Relaxed structures from a DFT study of interstitial O at the threading screw (c-type) dislocation in GaN (P63mc)

They can include metastable forms and reference structures, such as a clean host or a free molecule. Learned potentials proposed many of the starting structures, and made any amorphous part.

The defect in the dipole's cell (Ga336N336O, charge +2), relaxed in r2SCAN:
673
Lattice="17.5781 -19.2567 2.5678 20.6375 19.2567 -2.5087 0 0 10.3674" pbc="T T T"
N 15.412 13.255 -1.381
N 16.977 10.518 -1.335
N 23.313 10.568 -1.301
N 24.896 13.332 -1.288
N 20.142 10.551 -1.239
N 18.553 13.309 -1.177
N 21.725 13.325 -1.154
N 23.297 16.093 -0.983
Ga 13.749 8.679 -0.916
Ga 26.517 8.74 -0.882
N 20.125 16.08 -0.932
Ga 15.36 11.41 -0.79
Ga 15.341 5.94 -0.661
Ga 24.905 6.007 -0.677
Ga 16.945 8.686 -0.681
Ga 23.323 8.736 -0.665
Ga 24.925 11.482 -0.728
Ga 20.134 8.715 -0.597
Ga 18.541 11.45 -0.611
Ga 21.732 11.471 -0.592
Ga 16.95 14.19 -0.554
Ga 18.537 5.958 -0.512
Ga 21.724 5.98 -0.516
Ga 23.326 14.223 -0.503
Ga 23.306 3.244 -0.354
Ga 20.137 14.207 -0.448
Ga 16.946 3.209 -0.333
Ga 20.132 3.224 -0.287
N 4.252 3.242 -0.247
Ga 18.542 16.944 -0.215
Ga 21.718 16.963 -0.212
Ga 12.194 0.46 0.016
Ga 15.376 0.465 -0.015
Ga 18.553 0.468 -0.006
Ga 21.715 0.48 -0.004
N 7.497 3.23 0.058
N 32.808 3.211 0.058
N 9.263 0.389 0.233
Ga 2.641 2.29 0.24
Ga 23.361 -2.275 0.366
Ga 5.832 2.287 0.355
Ga 34.475 2.269 0.423
N 28.201 -3.29 0.489
Ga 13.82 -2.284 0.477
N 9.053 5.949 0.499
N 31.226 5.962 0.5
Ga 26.542 -2.289 0.611
N 29.564 3.191 0.708
N 10.619 8.702 0.693
N 29.658 8.737 0.746
Ga 24.959 -5.042 0.772
N 8.945 -3.144 0.775
Ga 31.26 2.28 0.757
N 10.74 3.212 0.803
N 7.429 -5.922 0.921
Ga 12.24 -5.019 0.907
Ga 10.632 -2.241 0.935
Ga 9.052 2.383 0.87
Ga 7.395 5.029 0.872
Ga 32.882 5.043 0.877
N 28.061 5.98 0.944
N 12.22 5.942 0.968
N 13.79 8.695 1.039
Ga 10.649 -7.763 1.146
Ga 26.549 -7.824 1.078
Ga 8.984 7.773 1.148
N 26.483 8.741 1.074
Ga 28.104 -5.115 1.193
N 31.459 -3.287 1.164
N 29.712 -0.723 1.188
N 15.387 11.44 1.163
N 24.897 11.503 1.227
N 5.814 -3.162 1.318
N 26.42 3.281 1.335
Ga 29.704 5.049 1.339
N 15.368 5.919 1.295
N 24.873 5.997 1.276
N 16.96 8.687 1.272
N 23.301 8.738 1.288
N 18.549 11.465 1.342
Ga 29.736 -7.831 1.45
Ga 9.062 -4.979 1.364
N 13.796 3.135 1.432
Ga 10.582 5.019 1.388
N 18.544 5.935 1.442
N 21.716 5.958 1.438
N 20.131 8.711 1.356
N 21.719 11.487 1.361
N 16.972 14.22 1.399
Ga 7.477 -7.763 1.502
N 34.531 -3.177 1.549
Ga 29.733 -2.675 1.529
Ga 12.161 7.779 1.536
N 20.134 14.238 1.506
N 23.306 14.256 1.452
O 27.582 0.667 1.568
N 16.963 3.166 1.623
N 23.298 3.204 1.599
Ga 28.114 7.827 1.555
Ga 31.369 -5.144 1.707
N 7.164 -0.37 1.662
N 20.136 3.185 1.668
Ga 13.754 10.526 1.652
Ga 26.522 10.58 1.72
N 18.543 16.992 1.739
N 21.712 17.003 1.742
Ga 5.878 -5.027 1.787
N 4.171 -0.39 1.81
Ga 26.493 5.132 1.826
Ga 15.344 7.776 1.839
Ga 7.399 -2.251 1.889
N 1.042 -0.412 1.865
N 32.951 -0.381 1.917
N 36.115 -0.423 1.943
N 15.403 0.394 1.94
N 18.565 0.419 1.949
N 24.836 0.434 1.917
Ga 28.032 2.433 1.865
Ga 13.748 5.023 1.864
Ga 24.915 7.844 1.852
Ga 16.951 10.52 1.898
Ga 23.329 10.573 1.931
Ga 15.371 13.246 1.859
Ga 24.93 13.325 1.941
N 29.943 0.085 1.993
N 12.245 0.289 1.97
N 21.72 0.432 1.951
Ga 12.225 2.217 2.048
Ga 18.541 7.789 1.996
Ga 21.73 7.814 2
Ga 20.139 10.548 1.992
Ga 16.943 5.039 2.092
Ga 23.317 5.079 2.078
Ga 18.548 13.28 2.053
Ga 21.736 13.305 2.077
Ga 4.256 -2.278 2.193
N 20.196 -2.328 2.249
Ga 32.934 -2.315 2.198
N 2.627 2.352 2.196
Ga 20.133 5.055 2.156
Ga 23.328 16.058 2.245
N 15.4 -16.027 2.333
N 18.614 -16.02 2.263
N 17.008 -2.339 2.27
N 23.39 -2.323 2.324
Ga 8.806 0.344 2.308
Ga 15.372 2.286 2.31
Ga 24.892 2.341 2.255
N 5.809 2.381 2.304
Ga 20.136 16.038 2.297
N 13.831 -2.362 2.428
Ga 18.547 2.3 2.387
Ga 21.722 2.315 2.382
N 34.47 2.344 2.386
N 17.005 -13.287 2.515
N 20.215 -13.283 2.514
N 18.61 -5.074 2.477
N 21.807 -5.068 2.523
N 18.61 -10.548 2.608
N 17.01 -7.813 2.629
N 20.212 -7.809 2.612
N 15.415 -5.082 2.58
N 26.619 -2.287 2.569
Ga 2.62 0.464 2.599
Ga 5.724 0.476 2.587
N 13.796 -13.287 2.675
N 23.428 -13.289 2.691
N 15.405 -10.55 2.692
N 21.817 -10.546 2.682
N 23.414 -7.801 2.749
N 25.009 -5.046 2.727
Ga 13.837 -0.461 2.747
Ga 16.987 -0.456 2.691
Ga 20.142 -0.448 2.69
Ga 23.278 -0.435 2.71
Ga 26.37 -0.396 2.723
Ga 34.591 0.444 2.724
Ga 37.699 0.456 2.688
N 31.314 2.459 2.729
Ga 17.029 -16.971 2.82
N 13.811 -7.816 2.798
N 8.968 2.271 2.827
N 7.424 5.061 2.825
N 32.868 5.123 2.832
N 25.018 -10.551 2.913
N 12.199 -10.538 2.922
N 12.229 -5.09 2.859
N 10.676 -2.421 2.895
N 26.602 -7.794 3.034
Ga 18.602 -3.206 2.969
Ga 21.779 -3.199 3.001
Ga 31.757 0.669 2.953
Ga 4.212 3.215 2.98
Ga 15.428 -14.218 3.146
Ga 18.615 -14.217 3.069
Ga 21.798 -14.22 3.15
N 10.609 -7.769 3.103
Ga 15.435 -3.212 3.061
Ga 10.716 -0.535 3.104
N 9.032 7.766 3.105
Ga 17.02 -11.466 3.245
Ga 20.204 -11.464 3.242
Ga 17.022 -5.961 3.2
Ga 20.199 -5.956 3.175
N 28.195 -5.036 3.153
Ga 24.97 -3.169 3.163
Ga 15.431 -8.714 3.345
Ga 18.612 -8.712 3.256
Ga 21.794 -8.709 3.319
Ga 23.381 -5.947 3.301
N 9.008 -4.988 3.325
Ga 7.382 3.179 3.271
Ga 32.955 3.282 3.28
N 10.627 4.97 3.349
N 29.647 5.042 3.296
Ga 13.833 -11.456 3.401
Ga 23.385 -11.47 3.401
N 29.782 -7.798 3.405
Ga 13.85 -5.972 3.383
Ga 12.298 -3.239 3.361
N 29.902 -2.429 3.441
Ga 24.97 -8.717 3.535
N 7.433 -7.749 3.459
N 12.204 7.751 3.493
N 28.07 7.804 3.511
Ga 12.238 -8.697 3.576
Ga 26.544 -5.955 3.607
N 13.788 10.528 3.607
Ga 10.651 -11.454 3.697
Ga 10.654 -5.928 3.728
N 31.405 -5.081 3.658
N 5.843 -4.977 3.745
Ga 28.154 -3.205 3.719
Ga 8.98 5.921 3.724
Ga 31.3 5.972 3.728
N 26.487 10.571 3.675
N 7.427 -2.169 3.848
N 27.997 2.287 3.79
N 13.795 4.984 3.821
N 26.465 5.063 3.782
N 15.376 7.762 3.794
N 24.893 7.814 3.806
N 15.374 13.305 3.808
Ga 9.064 -8.682 3.908
Ga 28.145 -8.724 3.869
Ga 29.67 3.234 3.912
N 18.552 7.78 3.949
Ga 10.571 8.69 3.921
N 16.964 10.536 3.851
N 20.137 10.555 3.945
N 23.31 10.569 3.884
N 24.894 13.333 3.896
Ga 29.739 -5.981 4.044
Ga 9.079 -3.161 3.98
N 12.241 2.175 3.993
Ga 10.564 3.134 3.996
N 16.965 5.011 4.046
N 23.305 5.046 4.032
N 21.723 7.799 3.953
Ga 29.703 8.735 3.974
N 18.543 13.315 4.007
N 21.72 13.328 4.031
Ga 7.478 -5.923 4.149
N 32.973 -2.279 4.146
N 4.254 -2.23 4.149
N 20.138 5.028 4.109
Ga 29.85 -0.68 4.193
N 24.881 2.293 4.211
Ga 12.152 5.925 4.196
Ga 28.109 5.991 4.174
N 23.292 16.095 4.201
N 15.38 2.245 4.264
N 18.556 2.264 4.341
N 21.727 2.276 4.336
Ga 13.748 8.689 4.267
Ga 26.518 8.74 4.302
N 20.115 16.085 4.253
Ga 31.368 -3.306 4.422
Ga 15.344 11.443 4.39
Ga 5.898 -3.172 4.543
N 5.85 0.537 4.519
Ga 15.341 5.944 4.522
Ga 24.91 6.005 4.51
Ga 16.939 8.697 4.501
Ga 23.322 8.737 4.52
Ga 24.924 11.483 4.456
N 16.971 -0.493 4.645
N 20.151 -0.484 4.643
N 2.65 0.504 4.551
N 37.684 0.494 4.641
Ga 26.495 3.277 4.56
Ga 20.131 8.718 4.587
Ga 18.536 11.456 4.573
Ga 21.729 11.473 4.592
Ga 16.938 14.2 4.63
N 13.772 -0.51 4.702
N 23.31 -0.476 4.663
N 26.422 -0.438 4.673
N 34.514 0.481 4.678
Ga 13.74 3.196 4.655
Ga 18.536 5.962 4.671
Ga 21.724 5.983 4.669
Ga 20.131 14.211 4.736
Ga 23.324 14.224 4.681
N 17.02 -16.917 4.778
Ga 34.533 -3.249 4.771
N 31.364 0.388 4.782
Ga 28.021 0.554 4.826
Ga 23.314 3.252 4.827
N 18.595 -3.228 4.923
Ga 7.508 -0.402 4.902
N 4.253 3.242 4.937
Ga 16.947 3.211 4.85
Ga 20.134 3.226 4.897
N 18.61 -14.172 5.023
N 15.388 -3.233 5.017
N 21.8 -3.224 4.957
Ga 4.266 -0.448 5.045
Ga 18.528 16.952 4.969
Ga 21.712 16.964 4.972
N 15.413 -14.174 5.102
N 21.805 -14.165 5.103
N 20.21 -5.964 5.129
N 25.018 -3.211 5.124
Ga 1.074 -0.462 5.098
N 10.462 -0.406 5.084
N 17.009 -11.438 5.198
N 20.211 -11.436 5.194
N 18.61 -8.701 5.209
N 17.003 -5.965 5.153
Ga 32.975 -0.551 5.177
Ga 36.12 -0.481 5.18
Ga 12.194 0.461 5.199
Ga 15.377 0.466 5.169
Ga 18.555 0.47 5.179
Ga 21.721 0.485 5.184
Ga 24.862 0.531 5.151
N 7.497 3.229 5.242
N 32.844 3.236 5.236
N 15.406 -8.698 5.298
N 21.816 -8.703 5.272
N 13.793 -5.961 5.339
N 23.42 -5.961 5.257
N 12.163 -3.205 5.324
N 13.812 -11.425 5.355
N 23.413 -11.448 5.354
N 9.263 0.388 5.417
Ga 2.643 2.29 5.424
Ga 18.621 -16.044 5.491
N 12.198 -8.696 5.532
N 25.017 -8.716 5.49
Ga 17 -2.285 5.499
Ga 20.183 -2.28 5.477
Ga 23.367 -2.265 5.547
Ga 5.833 2.286 5.539
Ga 15.453 -16.046 5.559
N 26.621 -5.951 5.562
Ga 34.49 2.268 5.614
Ga 17.027 -13.292 5.745
Ga 20.203 -13.292 5.744
N 10.609 -11.453 5.653
N 10.588 -5.931 5.687
Ga 18.606 -5.035 5.708
N 28.269 -3.146 5.671
Ga 13.82 -2.283 5.66
N 9.053 5.947 5.683
N 31.237 5.967 5.687
Ga 18.613 -10.54 5.839
N 28.197 -8.728 5.825
Ga 20.203 -7.788 5.843
Ga 15.423 -5.036 5.811
Ga 21.79 -5.032 5.753
Ga 26.552 -2.257 5.782
Ga 13.861 -13.267 5.904
Ga 23.381 -13.302 5.917
Ga 15.434 -10.532 5.923
Ga 21.795 -10.543 5.912
N 9.019 -8.693 5.864
Ga 17.02 -7.786 5.86
Ga 31.29 2.345 5.928
N 29.59 3.216 5.861
N 10.619 8.698 5.876
N 29.658 8.734 5.93
Ga 13.833 -7.784 6.028
Ga 23.387 -7.79 5.978
N 29.787 -5.955 5.997
Ga 24.969 -5.024 5.958
N 8.944 -3.143 5.959
N 10.74 3.211 5.987
Ga 24.979 -10.559 6.141
Ga 12.243 -10.53 6.149
N 7.428 -5.921 6.105
Ga 12.241 -5.018 6.091
Ga 10.632 -2.241 6.119
Ga 9.052 2.382 6.054
Ga 7.395 5.028 6.055
Ga 32.894 5.054 6.074
N 28.07 5.97 6.129
N 12.221 5.94 6.152
N 13.792 8.692 6.222
Ga 10.65 -7.761 6.33
Ga 26.564 -7.793 6.259
Ga 8.984 7.77 6.33
N 26.485 8.735 6.257
N 15.389 11.436 6.342
Ga 28.146 -5.01 6.366
N 31.344 -3.147 6.372
N 24.898 11.499 6.411
Ga 9.062 -4.979 6.548
N 5.812 -3.161 6.502
N 26.497 3.178 6.521
Ga 29.712 5.045 6.526
N 15.37 5.917 6.478
N 24.9 5.961 6.464
N 16.963 8.684 6.454
N 20.136 8.707 6.541
N 23.31 8.725 6.473
N 18.551 11.465 6.526
N 21.723 11.483 6.545
Ga 29.734 -7.804 6.633
N 13.798 3.134 6.616
Ga 10.582 5.018 6.571
N 18.549 5.932 6.625
N 21.727 5.949 6.623
N 16.973 14.227 6.584
N 23.307 14.255 6.635
Ga 7.476 -7.761 6.686
N 34.513 -3.17 6.729
Ga 12.162 7.777 6.718
Ga 28.114 7.819 6.739
N 20.136 14.238 6.689
Ga 29.712 -2.214 6.811
N 7.162 -0.37 6.846
N 28.221 0.371 6.85
N 16.968 3.164 6.807
N 23.33 3.183 6.786
Ga 13.757 10.521 6.833
Ga 31.319 -5.051 6.876
N 20.149 3.179 6.852
Ga 26.522 10.575 6.904
N 18.547 16.992 6.921
N 21.713 17.003 6.926
Ga 5.876 -5.026 6.971
N 4.167 -0.39 6.995
Ga 28.122 2.309 7.016
Ga 13.749 5.021 7.048
Ga 26.524 5.073 6.997
Ga 15.347 7.774 7.022
Ga 24.926 7.822 7.033
Ga 15.377 13.239 7.032
Ga 7.398 -2.25 7.073
N 1.029 -0.41 7.051
N 32.907 -0.388 7.116
N 36.078 -0.413 7.135
N 15.408 0.393 7.124
N 18.58 0.417 7.133
N 21.76 0.424 7.139
N 24.95 0.413 7.108
Ga 16.954 10.517 7.08
Ga 23.333 10.565 7.113
Ga 24.931 13.322 7.124
N 12.247 0.288 7.154
Ga 12.227 2.217 7.232
Ga 18.544 7.786 7.179
Ga 21.735 7.807 7.184
Ga 20.141 10.545 7.175
Ga 18.549 13.281 7.236
N 29.47 -0.265 7.295
Ga 16.946 5.037 7.276
Ga 20.139 5.051 7.34
Ga 23.33 5.064 7.262
Ga 21.737 13.302 7.26
N 18.617 -16.02 7.446
Ga 4.253 -2.278 7.377
N 20.203 -2.329 7.432
Ga 32.914 -2.309 7.384
N 2.623 2.352 7.379
Ga 23.328 16.058 7.428
N 15.409 -16.026 7.516
N 17.012 -2.339 7.453
N 23.406 -2.331 7.505
Ga 8.805 0.343 7.492
Ga 15.375 2.285 7.494
Ga 24.926 2.316 7.452
N 5.807 2.38 7.487
Ga 20.138 16.038 7.48
N 13.833 -2.362 7.611
Ga 18.555 2.298 7.571
Ga 21.739 2.309 7.566
N 34.451 2.34 7.571
N 17.008 -13.286 7.698
N 20.216 -13.283 7.698
N 18.611 -5.073 7.661
N 21.808 -5.068 7.706
N 18.611 -10.548 7.792
N 17.011 -7.812 7.813
N 20.212 -7.809 7.796
N 15.416 -5.081 7.764
N 26.635 -2.371 7.751
Ga 2.612 0.464 7.782
Ga 5.721 0.475 7.771
N 13.804 -13.279 7.86
N 23.427 -13.291 7.874
N 15.408 -10.547 7.876
N 21.817 -10.548 7.865
N 23.412 -7.806 7.932
N 25.003 -5.06 7.913
Ga 13.84 -0.461 7.93
Ga 16.994 -0.456 7.874
Ga 26.518 -0.46 7.859
Ga 20.163 -0.449 7.872
Ga 23.336 -0.442 7.888
Ga 34.52 0.446 7.921
Ga 37.677 0.455 7.871
Ga 31.41 0.553 7.894
N 31.246 2.429 7.885
Ga 17.034 -16.97 8.007
N 13.812 -7.815 7.981
N 12.229 -5.09 8.043
N 8.966 2.27 8.01
N 7.422 5.058 8.008
N 32.854 5.08 8.028
N 25.016 -10.556 8.095
N 12.202 -10.535 8.106
N 10.676 -2.421 8.079
N 26.6 -7.809 8.213
Ga 15.437 -3.211 8.245
Ga 18.605 -3.204 8.152
Ga 21.786 -3.198 8.183
Ga 4.209 3.213 8.164
Ga 15.432 -14.217 8.331
Ga 18.616 -14.217 8.254
Ga 21.798 -14.22 8.333
N 10.609 -7.769 8.287
N 28.2 -5.075 8.323
Ga 10.716 -0.535 8.287
N 9.029 7.761 8.288
Ga 17.021 -11.465 8.429
Ga 20.204 -11.465 8.425
Ga 18.612 -8.712 8.44
Ga 17.023 -5.96 8.384
Ga 20.2 -5.956 8.358
Ga 24.976 -3.184 8.356
Ga 15.432 -8.712 8.53
Ga 21.792 -8.712 8.502
Ga 23.377 -5.954 8.484
N 9.008 -4.989 8.508
Ga 12.299 -3.239 8.545
Ga 7.38 3.177 8.454
Ga 32.9 3.213 8.465
N 10.626 4.967 8.533
N 29.632 5.026 8.49
Ga 13.836 -11.452 8.587
Ga 23.383 -11.473 8.584
N 7.432 -7.751 8.643
N 29.784 -7.807 8.59
Ga 13.85 -5.971 8.567
Ga 24.968 -8.723 8.715
N 12.203 7.745 8.676
N 28.068 7.801 8.694
Ga 12.239 -8.696 8.761
Ga 26.543 -5.972 8.776
N 31.408 -5.089 8.825
N 29.893 -2.435 8.777
N 13.794 10.513 8.79
Ga 10.653 -11.451 8.881
Ga 10.654 -5.928 8.912
N 5.843 -4.978 8.929
Ga 28.161 -3.268 8.893
Ga 8.979 5.917 8.908
Ga 31.293 5.957 8.91
N 26.487 10.569 8.859
N 7.428 -2.169 9.032
N 27.959 2.263 8.99
N 13.795 4.981 9.005
N 26.46 5.055 8.951
N 15.379 7.756 8.978
N 24.894 7.812 8.986
Ga 9.064 -8.684 9.091
Ga 28.146 -8.728 9.051
Ga 29.645 3.219 9.11
N 18.557 7.773 9.132
N 21.726 7.795 9.136
Ga 10.569 8.68 9.105
Ga 29.747 -5.991 9.224
Ga 9.079 -3.161 9.164
N 12.239 2.173 9.177
Ga 10.562 3.132 9.179
N 16.966 5.008 9.23
N 23.305 5.036 9.215
Ga 29.702 8.731 9.157
Ga 7.478 -5.924 9.333
N 32.984 -2.267 9.331
N 4.254 -2.231 9.332
N 20.139 5.024 9.292
Ga 29.734 -0.64 9.367
N 15.379 2.244 9.447
N 24.874 2.268 9.406
Ga 12.152 5.921 9.38
Ga 28.101 5.99 9.357
N 18.554 2.262 9.525
N 21.722 2.27 9.518
Ga 31.409 -3.328 9.592
Ga 5.899 -3.173 9.727
N 2.648 0.504 9.734
N 5.85 0.538 9.702
N 16.969 -0.494 9.828
N 20.146 -0.488 9.824
N 23.297 -0.493 9.837
N 26.392 -0.541 9.811
N 31.315 0.413 9.832
N 37.679 0.494 9.824
Ga 13.739 3.194 9.839
Ga 26.46 3.298 9.755
N 13.771 -0.511 9.886
N 34.5 0.482 9.871
N 17.011 -16.917 9.962
Ga 34.536 -3.239 9.959
N 18.592 -3.23 10.107
N 21.795 -3.23 10.14
Ga 7.508 -0.402 10.085
Ga 27.835 0.622 10.083
N 18.606 -14.174 10.207
N 15.387 -3.234 10.2
Ga 4.265 -0.448 10.228
N 15.408 -14.18 10.285
N 21.802 -14.167 10.286
N 17.001 -5.968 10.337
N 20.206 -5.968 10.312
N 25.006 -3.234 10.318
Ga 1.07 -0.461 10.279
Ga 32.909 -0.501 10.297
N 10.462 -0.406 10.267
Ga 24.851 0.494 10.329
N 17.006 -11.441 10.382
N 20.208 -11.438 10.378
N 18.607 -8.704 10.392
N 23.409 -5.972 10.441
Ga 36.108 -0.48 10.354
N 23.408 -11.454 10.537
N 13.805 -11.439 10.541
N 15.403 -8.703 10.483
N 21.811 -8.708 10.456
N 13.792 -5.963 10.523
N 12.162 -3.206 10.508
Ga 15.435 -16.052 10.743
Ga 18.614 -16.046 10.675
N 12.196 -8.701 10.717
N 25.005 -8.733 10.672
N 26.591 -6 10.736
Ga 16.998 -2.286 10.683
Ga 20.18 -2.283 10.66
N 10.606 -11.463 10.838
Ga 17.021 -13.296 10.928
Ga 20.2 -13.294 10.928
N 10.588 -5.933 10.871
Ga 18.603 -5.037 10.891
Ga 21.785 -5.037 10.936
Ga 18.61 -10.542 11.023
N 9.019 -8.696 11.047
N 28.193 -8.741 11.009
Ga 17.017 -7.789 11.044
Ga 20.2 -7.791 11.026
Ga 15.421 -5.038 10.995
Ga 13.846 -13.288 11.087
Ga 23.378 -13.306 11.101
Ga 15.429 -10.539 11.106
Ga 21.792 -10.547 11.095
Ga 13.832 -7.787 11.212
Ga 23.381 -7.798 11.162
N 29.791 -5.984 11.186
Ga 24.973 -10.569 11.325
Ga 12.24 -10.537 11.333
